{"compound": "vacuum-separated HfO2 (111) slab containing 5 cation layers and constructed from the monoclinic structure (space group P21/c)", "system": "2 O per face in a 49 Å² surface unit cell, each replaced with 2 F", "method": "r2SCAN on r2SCAN+rVV10 geometries", "remark": "not checked against measurements", "E_surf (mean of both faces, relative to the crystal and free HF and H2O at 0 K) [J/m2]": 0.0, "energy with respect to the bulk monoclinic (P21/c) phase and isolated HF and H2O molecules at 0 K [meV per cation]": 10.1, "reaction energy relative to the bare film per O replaced by 2 F, consuming HF and releasing H2O (negative if favorable) [eV]": -2.205, "magnitude of the vacuum potential step across the slab [eV]": 0.00}
{"compound": "vacuum-separated ZrO2 (100) slab containing 6 cation layers and constructed from the monoclinic structure (space group P21/c)", "system": "O-to-N exchange at 3:2, 1× per face per 28 Å² cell", "method": "HSE06 on r2SCAN+rVV10 geometries", "remark": "not checked against measurements", "E_surf (mean of both faces, relative to the crystal and free NH3 and H2O at 0 K) [J/m2]": 4.2, "energy with respect to the bulk monoclinic (P21/c) phase and isolated NH3 and H2O molecules at 0 K [meV per cation]": 1221.1, "substitution energy relative to the bare film per 3 O replaced with 2 N, with NH3 as reactant and H2O as product (negative if favourable) [eV]": 4.519, "magnitude of the vacuum potential step across the slab [eV]": 0.00, "ionization potential change ΔI compared with the bare slab (bulk valence band top to vacuum level, both faces averaged) [eV]": -2.01}
{"compound": "a free-standing (010) film of 6 cation layers cut from monoclinic (P21/c) Hf0.5Zr0.5O2", "system": "Hf and Zr in alternate planes, with 3 H2O taken up on each face per 27 Å² cell", "method": "PBEsol on r2SCAN+rVV10 geometries", "remark": "the same calculation in r2SCAN+rVV10 missed its lab check", "E_surf (mean of both faces, relative to the crystal and free H2O at 0 K) [J/m2]": -0.6, "integral adsorption energy per H2O, starting from the uncovered film (negative for exothermic uptake) [eV]": -1.115}